{"compound": "ilmenite-type MnNiO3", "space_group": "R-3", "system": "+4.5% uniaxial strain along [1-100], other dimensions held", "method": "r2SCAN meta-GGA", "remark": "not the ground state; doubtful", "hole mass (harmonic mean over directions) [m_e]": 1.856}
{"compound": "monoclinic TiGeSiO6", "space_group": "P2", "system": "under uniaxial strain of -1% in the [010] direction", "method": "r2SCAN meta-GGA", "remark": "doubtful", "hole mass (harmonic mean over directions) [m_e]": 2.659}
{"compound": "trigonal titanium(IV) oxide", "space_group": "P3121", "system": "under uniaxial strain of +1% in the [0001] direction", "expt.": "unstrained TiO2 (anatase, I41/amd): hole mass = 0.8 m_e (298 K)", "method": "rSCAN", "remark": "doubtful", "hole mass (harmonic mean over directions) [m_e]": 1.708}
{"compound": "orthorhombic barium hafnium titanium oxide (BaHfTi2O7)", "space_group": "Imma", "method": "r2SCAN meta-GGA", "remark": "doubtful: the result may have an error that comes from the set-up or the analysis", "hole mass (harmonic mean over directions) [m_e]": 0.713}